Simulation summary

compound & symmetry & theory & result \\
\hline
LiBrF4 & C2/c, monoclinic & r²SCAN shifted to the HSE06 gap & n (E ∥ b, λ = 589 nm) 1.57; refractive index at 589 nm at 37° to the c axis 1.65; n (λ = 589 nm, E at 11° to a) 1.82 \\
C14H12BrNO2 & Pc & r²SCAN+rVV10 shifted to the HSE06 gap & refractive index at 589 nm at 5° to the c axis 1.99; n (E ∥ b, λ = 589 nm) 2.02; n (λ = 589 nm, E nearly ⊥ bc) 2.15 \\
La3PuO4Cl4 & Pmm2 & r²SCAN shifted to the HSE06 gap & refractive index na at 589 nm 1.96; n (E ∥ b, λ = 589 nm) 1.97; refractive index n in the crystallographic c direction at λ = 589 nm 1.93 \\
KGaH2 & Pnma, orthorhombic & r²SCAN shifted to the HSE06 gap & refractive index na at 589 nm 2.05; n (E ∥ b, λ = 589 nm) 3.63; refractive index n in the crystallographic c direction at λ = 589 nm 2.02 \\
K2RuO2F4 & C2/m, monoclinic & r²SCAN shifted to the HSE06 gap & refractive index at 589 nm at 41° to the c axis 1.62; n (E ∥ b, λ = 589 nm) 1.64; n (λ = 589 nm, E at 43° to a) 2.38 \\
In2USnSe4 & P2/m & r²SCAN+rVV10 shifted to the HSE06 gap & n (λ = 589 nm, E at 42° to a) 4.05; refractive index at 589 nm at 24° to the c axis 4.26; n (E ∥ b, λ = 589 nm) 5.23 \\
CaSeF6 & R-3, rhombohedral & r²SCAN shifted to the HSE06 gap & real part of the refractive index at 589 nm with the electric field perpendicular to c 1.64; refractive index n in the crystallographic c direction at λ = 589 nm 1.65 \\
Ca2Ga2SiO6(OH)2 & I-42m, tetragonal & r²SCAN shifted to the HSE06 gap & real part of the refractive index at 589 nm with the electric field perpendicular to c 1.68; refractive index n in the crystallographic c direction at λ = 589 nm 1.67 \\
Hf2ON2 & P1, triclinic & r²SCAN shifted to the HSE06 gap & n (λ = 589 nm, E at 34° to a) 2.57; n (λ = 589 nm, E at 33° to b) 2.58; refractive index at 589 nm at 40° to the c axis 2.60 \\
TlCaTiBr6 & C2/c & r²SCAN+U+rVV10 shifted to the HSE06 gap & n (λ = 589 nm, E at 36° to a) 1.99; refractive index at 589 nm at 36° to the c axis 2.01; n (E ∥ b, λ = 589 nm) 2.02 \\
Tl2Sc2UTe6 & C2/m, monoclinic & r²SCAN+rVV10 shifted to the HSE06 gap & refractive index at 589 nm approximately along c* 3.40; n (λ = 589 nm, E at 45° to a) 3.56; n (λ = 589 nm, E at 44° to b) 3.75 \\
C14H18N4O4S2 & P-1 & r²SCAN+rVV10 shifted to the HSE06 gap & refractive index at 589 nm at 29° to the c axis 1.56; n (λ = 589 nm, E at 13° to b) 1.84; n (λ = 589 nm, E at 41° to a) 2.20 \\
IBrCl2 & P-1, triclinic & r²SCAN+rVV10 shifted to the HSE06 gap & n (λ = 589 nm, E at 51° to a) 1.71; n (λ = 589 nm, E at 41° to b) 2.71; refractive index at 589 nm at 37° to the c axis 2.86 \\
LiGdW2O8 & P2/c, monoclinic & r²SCAN shifted to the HSE06 gap & n (E ∥ b, λ = 589 nm) 2.09; n (λ = 589 nm, E nearly ⊥ bc) 2.11; refractive index at 589 nm at 9° to the c axis 2.20 \\
KZrVF7 & Pnna, orthorhombic & r²SCAN+U shifted to the HSE06 gap & refractive index na at 589 nm 1.56; n (E ∥ b, λ = 589 nm) 1.56; refractive index n in the crystallographic c direction at λ = 589 nm 1.55 \\
FeV(PO4)2F2 & P-1, triclinic & r²SCAN+U shifted to the HSE06 gap & n (λ = 589 nm, E at 42° to b) 1.97; refractive index at 589 nm at 29° to the c axis 2.48; n (λ = 589 nm, E at 5° to a) 2.63 \\